Within LDA, Rb2NaRhI2Br4 in No. 12 (remark: doubtful: the cell and its end members may not have kept one structure) is found to have a formation energy referenced to the P-3m1 phases of Rb2NaRhBr6 and Rb2NaRhI6 of -6.583 meV/atom.